DFT results

Compound  Space group  Case  Method  Result
Zr10Ga6N  P-31m, #162  (10-11) surface, Ga (out of ZrGa) termination above Zr, Zr (out of ZrGa) and ZrGa  r²SCAN  outer atoms move out from slab middle (Ga) -0.77 Å
rutile CrO2  P42/mnm  (301) surface, ending in O over Cr  r²SCAN  outer atoms move out from slab middle (O) 0.91 Å